Simulation summary

## substitutional hydrogen on an oxygen site, H_O, in amorphous gallium tin zinc oxide (Ga:Sn:Zn = 1:2:4), mean across sites
HISS + transition-state theory with r2SCAN prefactors results
remark: a learned potential made the glass; not checked against measurements
log10 rate constant (s⁻¹) at 100 °C for M–H → M′–H transfer over the lowest barrier, q = +1: -8.8
log10 rate constant (s⁻¹) at 250 °C for M–H → M′–H transfer over the lowest barrier, q = +1: -2.5
log10 rate constant (s⁻¹) at 400 °C for M–H → M′–H transfer over the lowest barrier, q = +1: 1.0

## fluorine-on-oxygen substitutional defect in amorphous indium-gallium-zinc oxide (In:Ga:Zn molar ratio of 4:2:3), mean across sites
HISS + transition-state theory with r2SCAN prefactors results
remark: a learned potential made the glass; not checked against measurements; a lower hop is often missed; one hop doesn't show how mobile it is
log₁₀(k/s⁻¹) for the lowest-barrier F hop to another site, q = +1, 100 °C: -11.2
log₁₀(k/s⁻¹) for the lowest-barrier F hop to another site, q = +1, 250 °C: -4.2
log₁₀(k/s⁻¹) for the lowest-barrier F hop to another site, q = +1, 400 °C: -0.3

## oxygen vacancy (V_O) in amorphous indium tin zinc oxide with In:Sn:Zn = 3:1:2, mean across sites
r2SCAN + transition-state theory results
remark: a learned potential made the glass; not checked against measurements
log10 vacancy hopping rate [s⁻¹], lowest-Ea jump, charge +2, 100 °C: 4.4

## interstitial H in amorphous In-Al-Zn-O with an In:Al:Zn atomic ratio of 3:1:2, mean across sites
DD-PBE0 + transition-state theory with r2SCAN prefactors results
remark: a learned potential made the glass; not checked against measurements; leaves out hops that are too fast for the theory, which lowers the mean
base-10 logarithm of the transition-state-theory rate (per second) of the lowest-barrier proton migration step to another O, q = +1, 100 °C: 4.2
base-10 logarithm of the transition-state-theory rate (per second) of the lowest-barrier proton migration step to another O, q = +1, 250 °C: 6.7
base-10 logarithm of the transition-state-theory rate (per second) of the lowest-barrier proton migration step to another O, q = +1, 400 °C: 8.2

## interstitial O in amorphous Ga-Zn oxide (Ga:Zn = 1:1), mean over sites
r2SCAN + transition-state theory results
remark: a learned potential made the glass; not checked against measurements; it may sooner change its charge at most sites; a lower hop is often missed
log10 k_hop, O-O bond passing to a different O pair via the lowest barrier, k in s⁻¹, q = 0, 100 °C: 0.0
log10 k_hop, O-O bond passing to a different O pair via the lowest barrier, k in s⁻¹, q = 0, 250 °C: 3.7
log10 k_hop, O-O bond passing to a different O pair via the lowest barrier, k in s⁻¹, q = 0, 400 °C: 5.8

## V_O+H complex in a-InYO with In:Y = 5:1, mean across sites
HSE06 + transition-state theory with r2SCAN prefactors results
remark: a learned potential made the glass; not checked against measurements; in r2SCAN it would probably ionise first at some sites
log10 of the hop rate (s⁻¹) for the lowest-barrier jump of metal-bound H to form a hydroxyl, charge state +1, 100 °C: -1.5
log10 of the hop rate (s⁻¹) for the lowest-barrier jump of metal-bound H to form a hydroxyl, charge state +1, 250 °C: 2.7
log10 of the hop rate (s⁻¹) for the lowest-barrier jump of metal-bound H to form a hydroxyl, charge state +1, 400 °C: 5.1

## O at an interstitial site in a-InGaZnO4, mean across sites
DD-PBE0 + transition-state theory with r2SCAN prefactors results
remark: a learned potential made the glass; not checked against measurements; it may sooner change its charge at most sites; a lower hop is often missed
log10 k_hop, O-O bond passing to a different O pair via the lowest barrier, k in s⁻¹, q = 0, 100 °C: -5.6
log10 k_hop, O-O bond passing to a different O pair via the lowest barrier, k in s⁻¹, q = 0, 250 °C: -0.3
log10 k_hop, O-O bond passing to a different O pair via the lowest barrier, k in s⁻¹, q = 0, 400 °C: 2.7

## an O vacancy in amorphous In-Ga-Zn oxide (In:Ga:Zn = 1:2:1), mean over sites
HISS + transition-state theory with r2SCAN prefactors results
remark: a learned potential made the glass; not checked against measurements; leaves out hops that are too fast for the theory, which lowers the mean
log10 vacancy hopping rate [s⁻¹], lowest-Ea jump, charge +2, 250 °C: 6.4
log10 vacancy hopping rate [s⁻¹], lowest-Ea jump, charge +2, 400 °C: 7.9

## interstitial H in non-crystalline In-Ge oxide of metal ratio In:Ge = 5:1, mean across sites
DD-PBE0 + transition-state theory with r2SCAN prefactors results
remark: a learned potential made the glass; not checked against measurements; in r2SCAN it would probably ionise first at some sites
log10 rate constant (s⁻¹) at 100 °C for M–H → M′–H transfer over the lowest barrier, q = -1: 2.9
log10 rate constant (s⁻¹) at 250 °C for M–H → M′–H transfer over the lowest barrier, q = -1: 5.8
log10 rate constant (s⁻¹) at 400 °C for M–H → M′–H transfer over the lowest barrier, q = -1: 7.5

## oxygen vacancy (V_O) in amorphous indium gallium zinc oxide with In:Ga:Zn = 2:1:1, mean across sites
HSE06 (relaxed in HSE06) + transition-state theory with r2SCAN prefactors results
remark: a learned potential made the glass; not checked against measurements; leaves out hops that are too fast for the theory, which lowers the mean
log10 vacancy hopping rate [s⁻¹], lowest-Ea jump, charge +2, 250 °C: 6.9
log10 vacancy hopping rate [s⁻¹], lowest-Ea jump, charge +2, 400 °C: 8.2

## oxygen vacancy (V_O) in amorphous indium gallium zinc oxide with In:Ga:Zn = 2:1:2, mean across sites
HISS + transition-state theory with r2SCAN prefactors results
remark: a learned potential made the glass; not checked against measurements
log10 vacancy hopping rate [s⁻¹], lowest-Ea jump, charge +2, 100 °C: 3.7
log10 vacancy hopping rate [s⁻¹], lowest-Ea jump, charge +2, 250 °C: 6.4

## interstitial F in non-crystalline Ga-Zn oxide of metal ratio Ga:Zn = 2:1, mean across sites
HSE06 (relaxed in HSE06) + transition-state theory with r2SCAN prefactors results
remark: a learned potential made the glass; not checked against measurements; a lower hop is often missed; one hop doesn't show how mobile it is; leaves out hops that are too fast for the theory, which lowers the mean
log₁₀(k/s⁻¹) for the lowest-barrier F hop to another site, q = -1, 100 °C: 2.4
log₁₀(k/s⁻¹) for the lowest-barrier F hop to another site, q = -1, 250 °C: 5.3
log₁₀(k/s⁻¹) for the lowest-barrier F hop to another site, q = -1, 400 °C: 6.9

## intact N2 molecule in the interstitial space of amorphous In–Ga–Zn oxide (In/Ga/Zn = 2/2/1), mean over sites beside voids
DD-PBE0 + transition-state theory with r2SCAN prefactors results
remark: a learned potential made the glass; not checked against measurements; a lower hop is often missed; one hop doesn't show how mobile it is
log10 of the hop frequency (s⁻¹) of N2 over its lowest migration barrier at 100 °C, q = 0: -4.4
log10 of the hop frequency (s⁻¹) of N2 over its lowest migration barrier at 250 °C, q = 0: 0.5
log10 of the hop frequency (s⁻¹) of N2 over its lowest migration barrier at 400 °C, q = 0: 3.1

## interstitial O in non-crystalline Ga-Zn oxide of metal ratio Ga:Zn = 1:2, mean across sites
r2SCAN + transition-state theory results
remark: a learned potential made the glass; not checked against measurements; it may sooner change its charge at most sites; a lower hop is often missed
log10 k_hop, O-O bond passing to a different O pair via the lowest barrier, k in s⁻¹, q = 0, 100 °C: -1.4
log10 k_hop, O-O bond passing to a different O pair via the lowest barrier, k in s⁻¹, q = 0, 250 °C: 2.7
log10 k_hop, O-O bond passing to a different O pair via the lowest barrier, k in s⁻¹, q = 0, 400 °C: 5.0

## missing oxygen atom in amorphous In-W oxide with an In-to-W atomic ratio of 5:1, mean across sites
HISS + transition-state theory with r2SCAN prefactors results
remark: a learned potential made the glass; not checked against measurements
log10 vacancy hopping rate [s⁻¹], lowest-Ea jump, charge +2, 100 °C: 3.5
log10 vacancy hopping rate [s⁻¹], lowest-Ea jump, charge +2, 250 °C: 6.1
log10 vacancy hopping rate [s⁻¹], lowest-Ea jump, charge +2, 400 °C: 7.6

## oxygen vacancy (V_O) in amorphous indium gallium zinc oxide with In:Ga:Zn = 5:1:3, mean across sites
HISS + transition-state theory with r2SCAN prefactors results
remark: a learned potential made the glass; not checked against measurements; leaves out hops that are too fast for the theory, which lowers the mean
log10 vacancy hopping rate [s⁻¹], lowest-Ea jump, charge +2, 100 °C: 2.6
log10 vacancy hopping rate [s⁻¹], lowest-Ea jump, charge +2, 250 °C: 5.5

## F on O's site in amorphous Ga-Zn oxide (Ga:Zn = 5:1), mean over sites
r2SCAN + transition-state theory results
remark: a learned potential made the glass; not checked against measurements; a lower hop is often missed; one hop doesn't show how mobile it is
log₁₀(k/s⁻¹) for the lowest-barrier F hop to another site, q = +1, 100 °C: -3.8
log₁₀(k/s⁻¹) for the lowest-barrier F hop to another site, q = +1, 250 °C: 1.1
log₁₀(k/s⁻¹) for the lowest-barrier F hop to another site, q = +1, 400 °C: 3.8

## interstitial H in non-crystalline In-Sc oxide of metal ratio In:Sc = 5:1, mean across sites
DD-PBE0 + transition-state theory with r2SCAN prefactors results
remark: a learned potential made the glass; not checked against measurements
base-10 logarithm of the transition-state-theory rate (per second) of the lowest-barrier proton migration step to another O, q = +1, 100 °C: 5.5
base-10 logarithm of the transition-state-theory rate (per second) of the lowest-barrier proton migration step to another O, q = +1, 250 °C: 7.6
base-10 logarithm of the transition-state-theory rate (per second) of the lowest-barrier proton migration step to another O, q = +1, 400 °C: 8.8

## V_O+H complex in a-InSiO with In:Si = 14:1, mean across sites
DD-PBE0 + transition-state theory with r2SCAN prefactors results
remark: a learned potential made the glass; not checked against measurements; in r2SCAN it would probably ionise first at some sites
log10 rate constant (s⁻¹) at 100 °C for M–H → M′–H transfer over the lowest barrier, q = +1: -7.4
log10 rate constant (s⁻¹) at 250 °C for M–H → M′–H transfer over the lowest barrier, q = +1: -1.6
log10 rate constant (s⁻¹) at 400 °C for M–H → M′–H transfer over the lowest barrier, q = +1: 1.6

## interstitial O in amorphous In2O3, mean over sites
DD-PBE0 + transition-state theory with r2SCAN prefactors results
remark: a learned potential made the glass; not checked against measurements; it may sooner change its charge at most sites; a lower hop is often missed; leaves out hops that are too fast for the theory, which lowers the mean
log10 Γ for the lowest-barrier hop of the extra oxide ion, Γ in s⁻¹, q = -2, 100 °C: 0.8
log10 Γ for the lowest-barrier hop of the extra oxide ion, Γ in s⁻¹, q = -2, 250 °C: 4.3
log10 Γ for the lowest-barrier hop of the extra oxide ion, Γ in s⁻¹, q = -2, 400 °C: 6.3

## chlorine incorporated in place of oxygen in an amorphous In-Zn-O network (In-to-Zn ratio of 1 to 5), mean across sites
HISS + transition-state theory with r2SCAN prefactors results
remark: a learned potential made the glass; not checked against measurements; a lower hop is often missed; one hop doesn't show how mobile it is
log₁₀(k/s⁻¹) for the lowest-barrier Cl hop to another site, q = +1, 100 °C: -5.2
log₁₀(k/s⁻¹) for the lowest-barrier Cl hop to another site, q = +1, 250 °C: -0.1
log₁₀(k/s⁻¹) for the lowest-barrier Cl hop to another site, q = +1, 400 °C: 2.8

## interstitial O in amorphous Ga2O3, mean over sites
HISS + transition-state theory with r2SCAN prefactors results
remark: a learned potential made the glass; not checked against measurements; it may sooner change its charge at most sites; a lower hop is often missed
log10 k_hop, O-O bond passing to a different O pair via the lowest barrier, k in s⁻¹, q = 0, 100 °C: -11.0
log10 k_hop, O-O bond passing to a different O pair via the lowest barrier, k in s⁻¹, q = 0, 250 °C: -4.1
log10 k_hop, O-O bond passing to a different O pair via the lowest barrier, k in s⁻¹, q = 0, 400 °C: -0.2

## interstitial Cl in amorphous In-Zn oxide (In:Zn = 2:1), mean over sites
HISS + transition-state theory with r2SCAN prefactors results
remark: a learned potential made the glass; not checked against measurements; a lower hop is often missed; one hop doesn't show how mobile it is
log₁₀(k/s⁻¹) for the lowest-barrier Cl hop to another site, q = -1, 100 °C: -5.2
log₁₀(k/s⁻¹) for the lowest-barrier Cl hop to another site, q = -1, 250 °C: 0.0
log₁₀(k/s⁻¹) for the lowest-barrier Cl hop to another site, q = -1, 400 °C: 2.8

## interstitial H in amorphous In-Ga-Sn oxide (In:Ga:Sn = 1:1:1), mean over sites
r2SCAN + transition-state theory results
remark: a learned potential made the glass; not checked against measurements
base-10 logarithm of the transition-state-theory rate (per second) of the lowest-barrier proton migration step to another O, q = +1, 100 °C: 3.8
base-10 logarithm of the transition-state-theory rate (per second) of the lowest-barrier proton migration step to another O, q = +1, 250 °C: 6.4
base-10 logarithm of the transition-state-theory rate (per second) of the lowest-barrier proton migration step to another O, q = +1, 400 °C: 7.9